| compound | case | functional | remark | result |
|---|---|---|---|---|
| hydroxylated (0001) slab of wurtzite ZnO (bridging OH: 5.6 nm⁻²) | surface O atom (bonded to H and 2 Zn; accepting an H bond from O; 0.2 Å above the adsorbate-free surface's top heavy atom) beside intact adsorbed H2O, adsorbed at a surface density of 0.92 × 10¹⁴ per cm² | r²SCAN ΔSCF on r²SCAN+rVV10 geometries | the slab has an unscreened polarization field; the slab's own field lowers the top's lines by roughly 0.2 eV against the substrate's; a bond of the surface opens | O 1s core ionization energy (relative to the vacuum level of the surface with no adsorbate, calibrated using one experimental peak) 534.45 eV; O 1s core-level shift with respect to the substrate line 1.17 eV; initial-state O 1s chemical shift referenced to the substrate signal 0.09 eV |
| α-cristobalite SiO$_2$(101) slab with single (Q3) silanols at a coverage of 4.9 nm⁻² | surface O atom (bonded to H and Si, and to Y of the adsorbate; donating an H bond to O; 0.1 Å above the adsorbate-free surface's top heavy atom) beside intact adsorbed Y(EtCp)3, adsorbed at a surface density of 0.61 × 10¹⁴ per cm² | HSE06 ΔSCF on r²SCAN+rVV10 geometries | its lab check passed, but had no case like this | O 1s core ionization energy (relative to the vacuum level of the surface with no adsorbate, calibrated using one experimental peak) 538.59 eV; O 1s core-level shift with respect to the substrate line 0.64 eV |